Computed values

formula	symmetry	case	functional	lowest zone-centre optic mode frequency (negative when imaginary) [cm-1]
RbSrH2F	P4/mmm	on the lattice of RbCaH2F	WC	-318.1
Cu2IrHg	P4/mmm	-	DFT-HSE06	99.24